[GGA-PBEsol] YSc2GaN4 (yttrium scandium gallium nitride) (No. 47): lowest zone-center optical phonon frequency (negative if imaginary) = -118.0 1/cm
[optB88-vdW] AuSnSb (gold tin antimonide) (No. 216): lowest zone-center optical phonon frequency (negative if imaginary) = 79.56 1/cm
[SevenNet-l3i5 (machine-learned potential)] intermetallic Mn5Fe2Ni7 (No. 123): lowest zone-center optical phonon frequency (negative if imaginary) = 60.96 1/cm
[EAM (force field)] PtPdCo3 (Imm2): lowest zone-center optical phonon frequency (negative if imaginary) = 80.94 1/cm
[GGA-PBEsol] CuYS2 (copper yttrium sulfide) (No. 115): lowest zone-center optical phonon frequency (negative if imaginary) = 46.79 1/cm, mean electronic dielectric constant ε∞ = 7.649, threshold energy for strong absorption (10 per micrometer) = 2.226 eV, R at 589 nm = 32.94 %, RI at 589 nm = 3.664, imaginary refractive index (589 nm) = 0.315
[PET-OMat-S (machine-learned potential)] intermetallic Cr4Ga (No. 87): lowest zone-center optical phonon frequency (negative if imaginary) = 198.8 1/cm
[EAM (force field)] intermetallic CoAu4Cu5 (No. 156): lowest zone-center optical phonon frequency (negative if imaginary) = 19.31 1/cm
[GGA-PBEsol] V4CrMo (Cmmm): lowest zone-center optical phonon frequency (negative if imaginary) = 165.4 1/cm
[PET-MAD-S 1.6 (machine-learned potential)] BaSr3Pd (I4mm): lowest zone-center optical phonon frequency (negative if imaginary) = 47.11 1/cm
[r²SCAN] Na2Zn2BiAs (sodium zinc bismuth arsenide) (No. 115): lowest zone-center optical phonon frequency (negative if imaginary) = 43.54 1/cm
[PET-OMAD-S+D3(BJ) (machine-learned potential)] BeZn3TeS3 (No. 38): lowest zone-center optical phonon frequency (negative if imaginary) = 62.94 1/cm
[PET-OMat-S (machine-learned potential)] intermetallic Mn2Co3Pt2Ni (No. 119): lowest zone-center optical phonon frequency (negative if imaginary) = 125.9 1/cm
[MACE-MPA-0 (machine-learned potential)] RbAsI4O12 (No. 5): lowest zone-center optical phonon frequency (negative if imaginary) = 26.07 1/cm
[GGA-PBEsol] Sc2FeCo3 (R-3m): lowest zone-center optical phonon frequency (negative if imaginary) = 165.9 1/cm
[r²SCAN] Fe2PtNiN (iron platinum nickel nitride) (No. 123): lowest zone-center optical phonon frequency (negative if imaginary) = 141.2 1/cm
[rVV10] AgCuTeO4 (No. 82): lowest zone-center optical phonon frequency (negative if imaginary) = 68.02 1/cm
[MACE-MPA-0 (machine-learned potential)] LaNiRuGe2 (lanthanum nickel ruthenium germanide) (No. 119): lowest zone-center optical phonon frequency (negative if imaginary) = 78.25 1/cm
[SevenNet-l3i5 (machine-learned potential)] intermetallic TiAu2Zn (No. 123): lowest zone-center optical phonon frequency (negative if imaginary) = 50.76 1/cm
[PET-OMAD-S (machine-learned potential)] Cd3Zn2STe4 (No. 160): lowest zone-center optical phonon frequency (negative if imaginary) = 23.84 1/cm
[HISS] intermetallic Mo3Ru2Cu3 (No. 155): lowest zone-center optical phonon frequency (negative if imaginary) = 114.7 1/cm
[MACE-MPA-0 (machine-learned potential)] TiW2CrN2 (P4mm): lowest zone-center optical phonon frequency (negative if imaginary) = 75.76 1/cm
[GGA-PBEsol] intermetallic MgTaBi (No. 129): lowest zone-center optical phonon frequency (negative if imaginary) = 33.06 1/cm
[PBEsol+D3] InAlPBi (No. 156): lowest zone-center optical phonon frequency (negative if imaginary) = 32.85 1/cm
[GGA-PBEsol] LiLuTe2 (lithium lutetium telluride) (No. 166): lowest zone-center optical phonon frequency (negative if imaginary) = 94.90 1/cm, mean electronic dielectric constant ε∞ = 9.136, directionally averaged long-wavelength refractive index = 3.023, linear birefringence (e-ray index minus o-ray index) = -0.351
[PET-OMat-S (machine-learned potential)] Cu4P6N12O (No. 217): lowest zone-center optical phonon frequency (negative if imaginary) = 120.8 1/cm
[PET-OMat-S (machine-learned potential)] Co2Pd2Cu (I4mm): lowest zone-center optical phonon frequency (negative if imaginary) = 97.92 1/cm
[PET-MAD-S 1.6 (machine-learned potential)] LiCd2AlSe4 (I-4): lowest zone-center optical phonon frequency (negative if imaginary) = 54.49 1/cm
[GGA-PBEsol] diantimony trioxide (No. 56), -1.5% uniaxial strain along [001]: lowest zone-center optical phonon frequency (negative if imaginary) = 30.42 1/cm, mean electronic dielectric constant ε∞ = 5.756, directionally averaged long-wavelength refractive index = 2.399; vs measured: unstrained Sb2O3 (orthorhombic, Pccn): refractive index 2.35 (at 589 nm)
[rVV10] C7H8O2Te (No. 2), at 4 GPa: lowest zone-center optical phonon frequency (negative if imaginary) = 45.65 1/cm
[r²SCAN] intermetallic TiCo2Sn (No. 123), -0.5% biaxial strain in the (001) plane: lowest zone-center optical phonon frequency (negative if imaginary) = 136.3 1/cm
[SevenNet-l3i5 (machine-learned potential)] intermetallic CdAu2Ga (No. 194): lowest zone-center optical phonon frequency (negative if imaginary) = 31.69 1/cm
[HSE] ZrAgAl (P-62m): lowest zone-center optical phonon frequency (negative if imaginary) = 94.28 1/cm